Calculated properties

HSE06@PBE gives tetragonal ordered W0.5Mo0.5O3 (P4cc) ((001) plane strained biaxially by +0.5%) a calculated VBM–CBM gap of 2.4 eV.
PBE gives trigonal SnO2 (P3_121) ((10-10) plane strained biaxially by +1%) (remark: doubtful) a harmonic mean of the directional hole effective masses of 4.376 m0.